First-principles data

Formula  Space group  Case  Theory  Remark  Result
rhombohedral GaCuPdLa  #160  (112̄0) facet, 4.3 Å thick film  DFT (PBEsol)  -  DOS within ~0.2 eV of EF 0.901 states/eV per atom
MnAl  -  (100) film, about 8 Å thick (on the ordered crystal's own axes)  hybrid DFT (HSE06)  -  DOS within ~0.2 eV of EF 0.389 states/eV per atom; spin polarization ratio near the Fermi energy -15.20 %; max. atomic spin moment ms 3.883 μB
orthorhombic CoMo₂B₂  #71  (100) facet, 9.4 Å thick film  DFT (r2SCAN)  -  DOS within ~0.2 eV of EF 0.542 states/eV per atom
rhombohedral Zn₂Zr₃Sc₂  #160  (112̄0) facet, 11.9 Å thick film  BEEF-vdW  -  DOS within ~0.2 eV of EF 1.067 states/eV per atom
LaSc5Al4  P4/mmm  (101) surface, 13.2 Å film  HISS  -  DOS within ~0.2 eV of EF 0.586 states/eV per atom
ScGa  Cmcm  (100) surface, 11.9 Å film  HISS  -  DOS within ~0.2 eV of EF 0.735 states/eV per atom
rhombohedral AlGa₂La₄  #166  (101̄1) facet, 8.8 Å thick film  hybrid DFT (HSE06)  -  DOS within ~0.2 eV of EF 0.600 states/eV per atom
Mn2Pt6Ni  Fmmm  (010) surface, 11.3 Å film  DFT (PBEsol)  not the ground state  DOS within ~0.2 eV of EF 1.106 states/eV per atom; spin polarization ratio near the Fermi energy 28.66 %; max. atomic spin moment ms 3.313 μB
Ag7Cu2  C2/m  (100) surface, 17.3 Å film  r²SCAN+SOC  -  DOS within ~0.2 eV of EF 0.283 states/eV per atom
monoclinic NiIrSe₄  #12  -  r²SCAN+D3(BJ)  -  DOS within ~0.2 eV of EF 0.361 states/eV per atom
cubic RhRuZrMg  #216  (110) facet, 6.7 Å thick film  HSE03  -  DOS within ~0.2 eV of EF 0.529 states/eV per atom
YIrSi3  I4mm  (100) surface, 8.3 Å film  HSE12s  -  DOS within ~0.2 eV of EF 0.332 states/eV per atom
Fe6PtPdNi2  P4mm  (110) surface, 3.7 Å film  DFT (r2SCAN)  -  DOS within ~0.2 eV of EF 0.697 states/eV per atom; spin polarization ratio near the Fermi energy -61.47 %; max. atomic spin moment ms 3.409 μB
tetragonal AgLaMgSi₂  #119  (100) facet, 4.2 Å thick film  r²SCAN+SOC  -  DOS within ~0.2 eV of EF 0.412 states/eV per atom
tetragonal Ga₅PtRh₄  #123  (110) facet, 6.2 Å thick film  DFT (LDA)  -  DOS within ~0.2 eV of EF 0.516 states/eV per atom
monoclinic AlGaIr₂Ca₂  #15  (001) facet, 4.2 Å thick film  DFT (r2SCAN)  doubtful  DOS within ~0.2 eV of EF 0.394 states/eV per atom
In5PAs4  I4/mmm  (100) surface, 6.0 Å film  r²SCAN+SOC  -  DOS within ~0.2 eV of EF 0.681 states/eV per atom
tetragonal Sn₄Au  #88  (110) facet, 6.6 Å thick film  BEEF-vdW  -  DOS within ~0.2 eV of EF 0.493 states/eV per atom
MgLaY  I4mm  (100) surface, 5.6 Å film  DFT (r2SCAN)  -  DOS within ~0.2 eV of EF 1.267 states/eV per atom
tetragonal AlPt₈  #139  (100) facet, 12.4 Å thick film  DFT (LDA)  -  DOS within ~0.2 eV of EF 1.165 states/eV per atom
cubic GaTi₃  #221  -  DFT (LDA)  -  DOS within ~0.2 eV of EF 0.982 states/eV per atom
tetragonal ScBaAs  #129  -  optB88-vdW  -  DOS within ~0.2 eV of EF 1.046 states/eV per atom
Pd8Cu  -  (110) film, about 12 Å thick ({100} on the underlying cubic axes), with Pt for the outermost Pd  DFT (r2SCAN)  -  DOS within ~0.2 eV of EF 1.537 states/eV per atom
monoclinic Hf₂Sc₃N₄  #12  (001) facet, 6.7 Å thick film  HISS  -  DOS within ~0.2 eV of EF 0.355 states/eV per atom